Relaxed structures from a DFT study of interstitial Ti at the Lomer edge dislocation in Ge (Fd-3m)

They can include metastable forms and reference structures, such as a clean host or a free molecule. Learned potentials proposed many of the starting structures, and made any amorphous part.

The defect in the dipole's cell (Ge560Ti, charge +1, net moment 1 μB), relaxed in r2SCAN:
561
Lattice="19.962 -20.1924 -2.0262 19.9653 20.1924 1.9898 0 0 16.0607" pbc="T T T"
Ge 22.279 -16.471 0.013
Ge 16.615 -12.177 -0.01
Ge 20.539 -12.21 -0.006
Ge 24.533 -12.24 -0.015
Ge 12.697 -12.084 -0.012
Ge 10.671 -10.767 -0.014
Ge 18.588 -10.76 -0.013
Ge 22.541 -10.774 -0.016
Ge 26.596 -10.836 -0.022
Ge 14.684 -10.741 -0.014
Ge 8.637 -6.767 -0.009
Ge 12.636 -6.756 -0.012
Ge 16.518 -6.589 -0.013
Ge 20.399 -6.472 -0.018
Ge 24.434 -6.442 -0.022
Ge 32.617 -6.388 -0.03
Ge 28.543 -6.344 -0.026
Ge 10.631 -5.466 -0.01
Ge 6.766 -5.258 -0.008
Ge 14.502 -5.251 -0.012
Ge 18.357 -5.042 -0.016
Ge 22.343 -5.023 -0.02
Ge 26.407 -4.962 -0.023
Ge 34.74 -5.037 -0.032
Ge 30.582 -4.839 -0.029
Ge 9.369 -1.303 -0.01
Ge 11.869 -1.298 -0.01
Ge 36.062 -1.011 -0.034
Ge 33.432 -0.921 -0.031
Ge 5.568 -0.805 -0.003
Ge 15.658 -0.815 -0.015
Ge 1.435 -0.68 -0.001
Ge 19.704 -0.743 -0.017
Ge 23.755 -0.7 -0.02
Ge 27.859 -0.611 -0.025
Ge 20.205 -17.853 0.073
Ge 18.354 -16.337 0.069
Ge 30.749 4.117 1.95
Ge 19.689 -19.399 1.967
Ge 22.404 -15.083 2.029
Ge 24.48 -13.69 2.002
Ge 20.482 -13.604 2.022
Ge 16.559 -13.532 2.008
Ge 10.657 -9.426 1.994
Ge 14.67 -9.403 1.995
Ge 18.572 -9.369 1.995
Ge 30.6 -9.376 1.984
Ge 22.523 -9.332 1.993
Ge 26.58 -9.343 1.989
Ge 8.636 -8.104 1.996
Ge 12.659 -8.089 1.994
Ge 16.594 -7.957 1.994
Ge 20.502 -7.895 1.991
Ge 24.523 -7.899 1.989
Ge 28.588 -7.847 1.987
Ge 10.62 -4.163 1.996
Ge 6.833 -3.891 1.998
Ge 14.407 -3.888 1.994
Ge 18.171 -3.626 1.99
Ge 22.16 -3.591 1.987
Ge 26.269 -3.506 1.987
Ge 30.547 -3.331 1.998
Ge 8.843 -2.59 1.998
Ge 12.396 -2.593 1.994
Ge 5.139 -2.21 2.002
Ge 16.093 -2.211 1.992
Ge 36.825 -2.197 2.024
Ge 20.055 -2.149 1.991
Ge 24.083 -2.114 1.99
Ge 32.857 -2.122 2.048
Ge 28.243 -2.003 2
Ge 8.285 1.97 2.001
Ge 13.029 1.967 1.994
Ge 4.139 2.134 2.01
Ge 17.211 2.109 1.99
Ge 21.247 2.152 1.987
Ge 25.215 2.207 1.986
Ge 32.524 2.497 2.013
Ge 28.935 2.583 1.986
Ge 10.657 3.231 1.997
Ge 6.33 3.509 2.001
Ge 15.007 3.485 1.995
Ge 19.133 3.593 1.99
Ge 23.132 3.632 1.986
Ge 26.905 3.885 1.975
Ge 34.536 3.864 1.962
Ge 8.631 7.814 2.002
Ge 12.681 7.803 1.997
Ge 16.769 7.902 1.993
Ge 20.787 7.91 1.988
Ge 24.689 7.978 1.983
Ge 28.631 8.092 1.978
Ge 10.651 9.307 1.998
Ge 14.691 9.315 1.994
Ge 18.767 9.353 1.991
Ge 22.708 9.398 1.985
Ge 26.617 9.417 1.98
Ge 24.716 13.595 1.983
Ge 16.784 13.7 1.993
Ge 20.824 13.712 1.989
Ge 18.85 15.145 1.989
Ge 22.862 15.142 1.987
Ge 18.452 -14.996 2.078
Ge 34.79 -3.687 2.067
Ge 36.4 2.294 2.086
Ge 18.947 16.654 3.938
Ge 20.073 -18.017 3.996
Ge 22.177 -16.562 3.999
Ge 18.22 -16.505 4.011
Ge 16.6 -12.169 4.016
Ge 20.538 -12.199 4.022
Ge 24.532 -12.237 4.007
Ge 12.691 -12.096 3.994
Ge 10.669 -10.774 3.996
Ge 18.58 -10.759 4.004
Ge 22.542 -10.768 4.007
Ge 26.596 -10.837 3.998
Ge 14.67 -10.738 4.005
Ge 8.64 -6.772 4.005
Ge 12.634 -6.757 4
Ge 16.516 -6.586 4
Ge 20.399 -6.469 3.996
Ge 24.438 -6.436 3.994
Ge 32.608 -6.401 4.019
Ge 28.548 -6.339 4
Ge 10.632 -5.466 4.003
Ge 6.77 -5.261 4.004
Ge 14.499 -5.25 4.001
Ge 18.356 -5.04 3.998
Ge 22.345 -5.021 3.996
Ge 26.41 -4.959 3.998
Ge 30.587 -4.832 4.014
Ge 9.387 -1.307 4.005
Ge 11.881 -1.305 4.004
Ge 5.618 -0.816 4.008
Ge 15.659 -0.815 4
Ge 1.584 -0.731 4.007
Ge 19.702 -0.742 3.998
Ge 23.751 -0.695 3.997
Ge 37.484 -0.728 3.956
Ge 27.86 -0.567 3.997
Ge 33.421 -0.627 3.975
Ge 7.854 0.558 4.008
Ge 13.427 0.553 4.002
Ge 3.75 0.711 4.01
Ge 17.543 0.694 3.998
Ge 21.593 0.746 3.996
Ge 25.635 0.814 3.997
Ge 35.66 0.834 3.993
Ge 31.904 1.247 4.025
Ge 29.412 1.288 3.998
Ge 10.658 4.762 4.007
Ge 14.874 4.944 4.002
Ge 6.456 4.964 4.015
Ge 18.947 5.025 3.997
Ge 22.935 5.049 3.993
Ge 26.791 5.252 3.983
Ge 34.547 5.258 3.995
Ge 30.679 5.433 3.969
Ge 8.611 6.299 4.009
Ge 12.71 6.287 4.004
Ge 16.849 6.437 4
Ge 20.889 6.482 3.995
Ge 24.771 6.6 3.986
Ge 28.669 6.74 3.972
Ge 32.66 6.754 3.969
Ge 14.68 10.81 4.007
Ge 18.756 10.806 3.998
Ge 22.694 10.799 3.991
Ge 26.601 10.764 3.987
Ge 16.74 12.239 4.003
Ge 24.668 12.214 3.988
Ge 12.653 12.309 4.013
Ge 20.752 12.275 3.992
Ge 23.001 16.588 3.977
Ge 21.09 18.074 3.987
Ge 34.748 -5.094 4.058
Ge 19.686 -19.429 6.005
Ge 18.402 -15.087 6.007
Ge 22.361 -15.129 6.003
Ge 20.436 -13.651 6.005
Ge 24.448 -13.717 5.999
Ge 16.547 -13.559 6.009
Ge 10.66 -9.438 6.011
Ge 14.659 -9.395 6.009
Ge 18.567 -9.363 6.007
Ge 30.598 -9.384 6.007
Ge 22.528 -9.318 6.003
Ge 26.584 -9.338 6.002
Ge 8.641 -8.111 6.012
Ge 12.652 -8.084 6.01
Ge 16.589 -7.955 6.008
Ge 20.501 -7.891 6.005
Ge 24.528 -7.891 6.003
Ge 28.592 -7.847 6.004
Ge 10.637 -4.168 6.012
Ge 6.861 -3.901 6.013
Ge 14.417 -3.891 6.01
Ge 18.176 -3.626 6.005
Ge 22.166 -3.589 6.003
Ge 34.941 -3.551 5.999
Ge 26.284 -3.494 6.001
Ge 30.616 -3.271 6.002
Ge 8.864 -2.594 6.013
Ge 12.409 -2.594 6.011
Ge 5.179 -2.216 6.016
Ge 16.099 -2.211 6.007
Ge 20.059 -2.148 6.006
Ge 24.088 -2.11 6.005
Ge 37.126 -2.129 5.985
Ge 28.262 -1.984 6.004
Ge 32.99 -2.009 6
Ge 8.275 1.969 6.016
Ge 13.025 1.967 6.01
Ge 4.112 2.12 6.022
Ge 17.204 2.109 6.006
Ge 21.232 2.153 6.003
Ge 25.188 2.214 6.002
Ge 36.124 2.236 5.999
Ge 28.875 2.594 5.997
Ge 32.429 2.582 6.004
Ge 10.651 3.228 6.013
Ge 6.308 3.499 6.018
Ge 15.002 3.484 6.01
Ge 19.124 3.594 6.006
Ge 23.112 3.636 6.003
Ge 26.867 3.897 5.997
Ge 34.428 3.895 6.002
Ge 30.656 4.157 5.995
Ge 8.629 7.811 6.019
Ge 12.68 7.799 6.014
Ge 16.77 7.9 6.009
Ge 20.788 7.91 6.001
Ge 24.69 7.975 5.995
Ge 28.632 8.082 5.984
Ge 10.65 9.304 6.018
Ge 14.691 9.311 6.013
Ge 18.769 9.353 6.005
Ge 22.71 9.397 5.997
Ge 26.62 9.412 5.99
Ge 24.716 13.598 5.99
Ge 16.814 13.695 6.018
Ge 20.818 13.732 5.981
Ge 18.854 15.196 5.976
Ge 22.866 15.154 5.988
Ge 20.073 -18.018 8.015
Ge 22.178 -16.562 8.006
Ge 18.22 -16.506 8.002
Ge 16.598 -12.168 8.002
Ge 20.536 -12.2 7.989
Ge 24.528 -12.24 7.994
Ge 12.689 -12.094 8.026
Ge 10.668 -10.771 8.028
Ge 18.579 -10.758 8.011
Ge 22.54 -10.77 7.998
Ge 26.593 -10.842 7.999
Ge 14.669 -10.737 8.013
Ge 8.648 -6.775 8.021
Ge 12.639 -6.758 8.02
Ge 16.52 -6.587 8.017
Ge 20.402 -6.468 8.012
Ge 24.445 -6.432 8.009
Ge 32.654 -6.358 8
Ge 28.566 -6.327 8.005
Ge 10.638 -5.467 8.022
Ge 6.78 -5.265 8.021
Ge 14.504 -5.251 8.018
Ge 18.36 -5.04 8.014
Ge 22.349 -5.02 8.011
Ge 26.421 -4.954 8.008
Ge 34.808 -5.007 7.998
Ge 30.615 -4.811 8.002
Ge 9.393 -1.308 8.02
Ge 11.886 -1.307 8.02
Ge 5.627 -0.82 8.025
Ge 15.659 -0.816 8.015
Ge 1.598 -0.742 8.028
Ge 19.701 -0.742 8.013
Ge 23.747 -0.693 8.011
Ge 37.5 -0.706 7.994
Ge 27.856 -0.562 8.006
Ge 33.422 -0.58 8
Ge 7.857 0.556 8.024
Ge 13.429 0.553 8.017
Ge 3.754 0.701 8.028
Ge 17.542 0.694 8.013
Ge 21.59 0.747 8.011
Ge 25.629 0.817 8.009
Ge 35.646 0.826 7.998
Ge 29.397 1.3 8.004
Ge 31.89 1.287 8.003
Ge 10.653 4.76 8.021
Ge 14.872 4.943 8.017
Ge 6.443 4.959 8.024
Ge 18.944 5.026 8.013
Ge 22.927 5.053 8.01
Ge 26.776 5.262 8.006
Ge 34.507 5.281 8
Ge 30.645 5.468 8.003
Ge 8.601 6.292 8.021
Ge 12.707 6.283 8.019
Ge 16.847 6.436 8.016
Ge 20.885 6.485 8.011
Ge 24.759 6.609 8.009
Ge 28.643 6.765 8.005
Ge 32.635 6.776 8
Ge 14.688 10.811 8.02
Ge 18.769 10.8 8.015
Ge 22.695 10.805 7.999
Ge 26.605 10.757 8.001
Ge 16.759 12.232 8.022
Ge 24.673 12.214 7.999
Ge 12.651 12.296 8.041
Ge 20.753 12.287 7.997
Ge 19.083 16.587 8.012
Ge 23.065 16.561 8.006
Ge 21.182 18.048 8.005
Ge 18.45 -14.996 9.936
Ge 19.687 -19.401 10.043
Ge 22.402 -15.084 9.979
Ge 24.478 -13.692 9.998
Ge 20.48 -13.604 9.988
Ge 16.558 -13.531 10.01
Ge 10.656 -9.425 10.031
Ge 14.67 -9.403 10.024
Ge 18.571 -9.368 10.02
Ge 30.597 -9.384 9.997
Ge 22.522 -9.333 10.011
Ge 26.579 -9.345 10.007
Ge 8.636 -8.102 10.034
Ge 12.659 -8.088 10.028
Ge 16.593 -7.957 10.024
Ge 20.502 -7.895 10.018
Ge 24.523 -7.9 10.011
Ge 28.588 -7.851 10.002
Ge 10.636 -4.167 10.029
Ge 6.861 -3.9 10.03
Ge 14.417 -3.891 10.027
Ge 18.176 -3.626 10.021
Ge 22.166 -3.59 10.018
Ge 34.941 -3.551 9.998
Ge 26.284 -3.494 10.013
Ge 30.616 -3.27 10.003
Ge 8.863 -2.593 10.028
Ge 12.409 -2.593 10.029
Ge 5.178 -2.216 10.034
Ge 16.099 -2.211 10.023
Ge 20.059 -2.148 10.021
Ge 24.087 -2.11 10.017
Ge 37.126 -2.129 10.003
Ge 28.262 -1.984 10.009
Ge 32.99 -2.009 9.999
Ge 8.275 1.968 10.031
Ge 13.025 1.966 10.024
Ge 4.112 2.12 10.035
Ge 17.204 2.109 10.021
Ge 21.232 2.153 10.018
Ge 25.187 2.214 10.015
Ge 36.123 2.236 9.997
Ge 28.875 2.594 10.011
Ge 32.429 2.583 10.001
Ge 10.65 3.227 10.028
Ge 6.309 3.499 10.03
Ge 15.002 3.484 10.025
Ge 19.124 3.594 10.021
Ge 23.112 3.636 10.018
Ge 26.867 3.897 10.014
Ge 34.428 3.896 9.998
Ge 30.656 4.157 10.01
Ge 8.623 7.803 10.028
Ge 12.681 7.797 10.027
Ge 16.773 7.899 10.024
Ge 20.792 7.91 10.02
Ge 24.685 7.985 10.018
Ge 28.628 8.088 10.023
Ge 10.643 9.288 10.028
Ge 14.695 9.309 10.025
Ge 18.776 9.349 10.022
Ge 22.703 9.412 10.019
Ge 26.616 9.42 10.02
Ge 24.733 13.586 10.012
Ge 16.828 13.705 10.023
Ge 20.854 13.699 10.019
Ge 18.903 15.146 10.02
Ge 22.889 15.138 10.015
Ge 20.203 -17.855 11.939
Ge 18.353 -16.338 11.944
Ge 34.747 -5.094 11.939
Ge 22.277 -16.472 11.993
Ge 16.615 -12.177 12.028
Ge 20.539 -12.21 12.017
Ge 24.533 -12.241 12.015
Ge 12.697 -12.084 12.034
Ge 10.671 -10.767 12.039
Ge 18.588 -10.76 12.028
Ge 22.541 -10.775 12.02
Ge 26.595 -10.839 12.015
Ge 14.684 -10.741 12.033
Ge 8.638 -6.766 12.04
Ge 12.637 -6.756 12.035
Ge 16.519 -6.588 12.033
Ge 20.4 -6.472 12.026
Ge 24.435 -6.442 12.02
Ge 32.608 -6.402 11.982
Ge 28.546 -6.342 12.007
Ge 10.633 -5.465 12.037
Ge 6.767 -5.257 12.042
Ge 14.502 -5.25 12.036
Ge 18.358 -5.042 12.029
Ge 22.344 -5.023 12.025
Ge 26.408 -4.962 12.015
Ge 30.585 -4.834 11.988
Ge 9.387 -1.306 12.036
Ge 11.881 -1.305 12.036
Ge 5.617 -0.817 12.043
Ge 15.659 -0.815 12.03
Ge 1.583 -0.731 12.049
Ge 19.702 -0.742 12.028
Ge 23.75 -0.695 12.024
Ge 37.482 -0.728 12.032
Ge 27.86 -0.567 12.015
Ge 33.42 -0.627 12.025
Ge 7.853 0.558 12.04
Ge 13.427 0.553 12.032
Ge 3.749 0.71 12.046
Ge 17.543 0.693 12.028
Ge 21.593 0.745 12.025
Ge 25.634 0.814 12.019
Ge 35.658 0.835 12.002
Ge 31.904 1.246 11.979
Ge 29.412 1.288 12.009
Ge 10.658 4.76 12.035
Ge 14.875 4.943 12.032
Ge 6.453 4.961 12.036
Ge 18.949 5.025 12.029
Ge 22.935 5.051 12.026
Ge 26.79 5.255 12.025
Ge 34.547 5.258 12.005
Ge 30.677 5.438 12.034
Ge 8.608 6.293 12.037
Ge 12.711 6.284 12.034
Ge 16.85 6.435 12.032
Ge 20.891 6.483 12.029
Ge 24.769 6.604 12.026
Ge 28.668 6.744 12.034
Ge 32.66 6.756 12.03
Ge 14.688 10.811 12.03
Ge 18.767 10.801 12.028
Ge 22.692 10.808 12.034
Ge 26.598 10.769 12.027
Ge 16.758 12.233 12.024
Ge 24.667 12.222 12.029
Ge 12.65 12.295 12.012
Ge 20.75 12.289 12.042
Ge 19.083 16.587 12.029
Ge 23.064 16.561 12.027
Ge 21.182 18.048 12.029
Ge 34.791 -3.687 13.93
Ge 36.399 2.294 13.911
Ge 19.788 -19.029 14.037
Ge 22.408 -15.084 14.034
Ge 18.468 -15.039 14.037
Ge 24.482 -13.688 14.03
Ge 20.48 -13.611 14.035
Ge 16.589 -13.546 14.04
Ge 10.658 -9.423 14.043
Ge 14.672 -9.401 14.04
Ge 18.574 -9.371 14.038
Ge 30.6 -9.376 14.021
Ge 22.522 -9.336 14.032
Ge 26.58 -9.345 14.026
Ge 8.636 -8.102 14.046
Ge 12.661 -8.087 14.042
Ge 16.597 -7.958 14.04
Ge 20.504 -7.896 14.035
Ge 24.522 -7.902 14.03
Ge 28.587 -7.848 14.021
Ge 10.621 -4.163 14.044
Ge 6.833 -3.889 14.048
Ge 14.408 -3.889 14.043
Ge 18.172 -3.627 14.036
Ge 22.16 -3.592 14.033
Ge 26.268 -3.508 14.025
Ge 30.546 -3.332 14.005
Ge 8.844 -2.59 14.043
Ge 12.397 -2.592 14.046
Ge 5.139 -2.208 14.05
Ge 16.094 -2.211 14.038
Ge 36.826 -2.193 13.967
Ge 20.055 -2.149 14.035
Ge 24.082 -2.114 14.03
Ge 32.856 -2.123 13.951
Ge 28.242 -2.004 14.011
Ge 8.283 1.97 14.048
Ge 13.029 1.967 14.04
Ge 4.136 2.132 14.047
Ge 17.211 2.109 14.036
Ge 21.247 2.152 14.034
Ge 25.215 2.208 14.03
Ge 32.524 2.5 13.99
Ge 28.936 2.586 14.018
Ge 10.657 3.23 14.045
Ge 6.327 3.507 14.049
Ge 15.007 3.485 14.04
Ge 19.133 3.593 14.037
Ge 23.132 3.633 14.034
Ge 26.905 3.886 14.034
Ge 34.537 3.864 14.039
Ge 8.63 7.812 14.042
Ge 12.681 7.8 14.04
Ge 16.771 7.9 14.038
Ge 20.788 7.911 14.035
Ge 24.69 7.978 14.032
Ge 28.631 8.093 14.031
Ge 10.651 9.304 14.039
Ge 14.692 9.311 14.037
Ge 18.769 9.353 14.038
Ge 22.709 9.399 14.034
Ge 26.617 9.419 14.032
Ge 24.713 13.602 14.039
Ge 16.813 13.696 14.029
Ge 22.864 15.158 14.046
Ge 30.749 4.121 14.052
Ge 20.817 13.735 14.058
Ge 18.853 15.197 14.065
Ge 13.425 0.553 16.047
Ge 17.544 0.693 16.044
Ge 21.597 0.744 16.041
Ge 25.643 0.81 16.038
Ge 31.939 1.16 16.031
Ge 37.199 1.151 16.028
Ge 29.38 1.268 16.032
Ti 34.554 1.704 16.03
Ge 14.876 4.944 16.047
Ge 18.949 5.025 16.043
Ge 22.937 5.049 16.04
Ge 26.791 5.254 16.035
Ge 34.55 5.279 16.03
Ge 30.678 5.458 16.032
Ge 12.713 6.288 16.049
Ge 16.85 6.437 16.046
Ge 20.891 6.482 16.042
Ge 24.771 6.602 16.037
Ge 28.662 6.75 16.034
Ge 32.659 6.772 16.031
Ge 14.68 10.811 16.044
Ge 18.756 10.807 16.046
Ge 22.694 10.8 16.04
Ge 26.6 10.766 16.037
Ge 16.739 12.24 16.043
Ge 24.667 12.216 16.039
Ge 12.652 12.309 16.04
Ge 20.751 12.276 16.045
Ge 21.091 18.076 16.05
Ge 7.831 0.563 16.055
Ge 3.69 0.736 16.059
Ge 10.661 4.764 16.051
Ge 6.461 4.969 16.055
Ge 8.614 6.303 16.053
Ge 23.001 16.589 16.059
Ge 18.947 16.656 16.104
